Computed values

r2SCAN predicts that MnNi2Al3 in Cmmm, orthorhombic has a shear modulus of elasticity of 64 GPa and a modulus of elasticity in tension of 167 GPa.

r2SCAN gives Mg2AgB3 in P-3m1, trigonal a shear modulus of elasticity of 81 GPa and a modulus of elasticity in tension of 197 GPa.

r2SCAN+rVV10 predicts that CdZnInOF5 in Pc has a shear modulus of elasticity of 31 GPa and a modulus of elasticity in tension of 80 GPa.

r2SCAN gives CdZnSi2As4 in I-4, tetragonal a shear modulus of elasticity of 41 GPa and a modulus of elasticity in tension of 103 GPa.

r2SCAN predicts that YMgScS4 in Imma, orthorhombic has a shear modulus of elasticity of 28 GPa and a modulus of elasticity in tension of 74 GPa.

r2SCAN predicts that Dy3GaO6 in Cmc2_1, orthorhombic has a shear modulus of elasticity of 70 GPa and a modulus of elasticity in tension of 183 GPa.

r2SCAN gives BeB2O4 in P-1, triclinic a shear modulus of elasticity of 167 GPa and a modulus of elasticity in tension of 414 GPa.

r2SCAN gives Lu2NiB3C3Bi in R3, rhombohedral a shear modulus of elasticity of 65 GPa and a modulus of elasticity in tension of 162 GPa.

r2SCAN gives LuInN2 in P3m1, trigonal a shear modulus of elasticity of 59 GPa and a modulus of elasticity in tension of 156 GPa.

r2SCAN predicts that LiTaCo2 in Fm-3m, cubic has a shear modulus of elasticity of 75 GPa and a modulus of elasticity in tension of 192 GPa.

LDA gives Ac2AsI2 in R-3m, rhombohedral a shear modulus of elasticity of 13 GPa and a modulus of elasticity in tension of 34 GPa.

r2SCAN predicts that Ba2Ir3O9 in I23, cubic has a shear modulus of elasticity of 46 GPa and a modulus of elasticity in tension of 118 GPa.